With DFT-HSE06, we obtain for a substitutional N dopant paired with O at an interstitial site in diamond-cubic Ge (at the measured lattice, charge 0, spin 1/2, about C1 symmetry, nucleus: Ge with 4 Ge at 2.45 Å, 4.01 Å from the atom with the most spin) a ∫(ρ↑ − ρ↓) dV over the atom's Voronoi cell of 0.036 electrons, a s-projected spin magnetization within the atom's PAW sphere of 0.005 electrons, a l = 1 component of the spin population in the atom's PAW sphere of 0.016 electrons and a Nd↑ − Nd↓ in the atom's PAW sphere of 0.001 electrons. Calculations on a Ru dopant on an Al site in cubic InAl₃P₄ [P4̄3m] (chemically ordered alloy) with DFT-r2SCAN (remark: this charge state isn't settled) yield a Bader charge on Ru for defect charge state q = -1 of 0.20 e and a Bader charge on Ru for defect charge state q = -2 of 0.13 e. Calculations on a N dopant on an O site paired with a Sr dopant on a Hf site in ferroelectric orthorhombic HfO₂ (charge +2, at a 3-fold site of O, C1 symmetry, local vibrational mode: the 2nd highest of 2, an asymmetric O-N-O stretch) with DFT-r2SCAN (remark: its lab check passed, but had no case like this) yield a ν_harm(¹⁵N) − ν_harm(¹⁴N) for isotopic substitution of the defect N of -18.1 1/cm and a Δω_harm (¹⁶O → ¹⁸O at an O site 1.37 Å from the defect N) of -15.7 1/cm. With LDA on r2SCAN+rVV10 geometries, we obtain for a shorted capacitor of polar (Pca21) Hf0.5Zr0.5O2 (001) between TiC(110) electrodes (8 cation planes thick, ordered alloy, rock-salt TiC strained to fit the film, single domain, polarization counted from cubic fluorite) (remark: not checked against measurements; an electrode reconstructed; an interface reacted) an out-of-plane electric field Ez inside the film (negative if antiparallel to P) of -2.8 MV/cm. Calculations on a W dopant on a Zr site in orthorhombic ZrSi₂ [Cmcm] (chemical potentials bounded by the elemental phases or spontaneous vacancy formation, competing compounds not considered) with optB86b-vdW on r2SCAN geometries (remark: not checked against measurements) yield a solution energy of W under Zr-rich conditions, relative to bulk W of 2.80 eV and a solution energy of W under Si-rich conditions, relative to bulk W of 0.79 eV. With r2SCAN + T-matrix and Boltzmann transport, we obtain for Ru at an interstitial site in wurtzite AlN (defects of charge +2 at 1×10²⁰ cm⁻³, 300 K, single-mode relaxation time approximation, no scattering by free electrons or holes) (remark: this method missed its lab check on dopants that give free carriers; the defect's scattering is probably a little low) a phonon frequency at 50% cumulative lattice thermal conductivity of 3.1 THz and a MFP below which phonons contribute 50% of the lattice thermal conductivity of 380 nm. Calculations on the SiCl₃–H bond-breaking step SiHCl₃* → SiCl₃* + H* on Si-terminated CoSi₂(111) with 6.3 CH₂CHCH₂ nm⁻² preadsorbed (in-plane cell area 1.12 nm²) with RPBE//rev-vdW-DF2 (remark: the surface itself rearranges; the barrier may be too high, as the path starts above the reactants' lowest state; the layer rearranges into a higher form than its reference, and a lower one may exist; the search may have missed a lower arrangement of the layer; the barrier may be too low, as DFT didn't follow the whole path; the reactant is unbound in this method, so this means little) yield a forward barrier Ea,fwd, referenced to the adsorbed reactant of 2.89 eV. With PBEsol on r2SCAN+rVV10 geometries, we obtain for a shorted metal-ferroelectric-metal structure of Pca2_1 ZrO₂(111) with Ru(0001) as top and bottom electrodes (6 cation planes thick, hcp Ru strained to fit the film, abrupt single-domain model, polarization counted from cubic fluorite, with 1/2 O removed and 1/2 N added for each outermost cation at its top interface, polarized toward the top interface) (remark: the same calculation in HSE06 missed its lab check) a Φn (P pointing away from the interface) of 1.34 eV, an electron Schottky barrier height with polarization pointing toward the interface of 1.23 eV, a p-type Schottky barrier with polarisation pointing away from the interface of 2.47 eV and a depth of the valence-band maximum below the electrode Fermi level (P toward the interface) of 2.58 eV.